Calculated properties

Compound	Space group	Case	Method	Remark	Result
AuBiSn	P3m1	Sb incorporated on the Sn sublattice (Sb_{Sn}), substituted fraction x = 1/9	DFT-r2SCAN	-	density of states within about 0.4 eV of the Fermi energy 0.493 states/eV per atom
Cr4FeNb5 (110) surface	P4/mmm	6.5 Å slab	DFT-HSE06	-	computed energy gap 0.00 eV
NpIr2Si2	P4/nmm	(100) surface, 4.1 Å film	DFT-PBEsol	not the ground state	density of states within about 0.2 eV of the Fermi energy 1.517 states/eV per atom; spin polarization around the Fermi energy 79.27 %; max. atomic spin moment m_s 3.189 μB
L12 Co3V	-	Pb incorporated on the vanadium sublattice (Pb_{V}), substituted fraction x = 1/8	PET-OMAD-S (machine-learned potential)	-	substitution energy E_sub 2.95 eV
GePd2 (101) surface	I4/mmm	13.3 Å slab	sX-LDA	-	density of states within about 0.2 eV of the Fermi energy 0.286 states/eV per atom
Ag2Pd7	-	film, in (10-11) orientation,, approximately 11 Å thick, {311} in cubic notation	DFT-PBEsol	-	density of states within about 0.2 eV of the Fermi energy 1.512 states/eV per atom
SnGa2O4	Ama2	Cl substituting for O (site 1 of 3), 1 in 24	WC	doubtful: it includes the strain energy of another functional's geometry	substitution energy E_sub 3.15 eV
Ni4RuTa	F-43m	Rh incorporated on the Ru sublattice (Rh_{Ru}), substituted fraction x = 1/4	DFT-PBEsol	-	substitution energy E_sub -0.61 eV